DFT results

When rhombohedral Sn3Ge2SiN8 (R3m, No. 160) is calculated with DFT-PBEsol (remark: doubtful), the static k value is 18.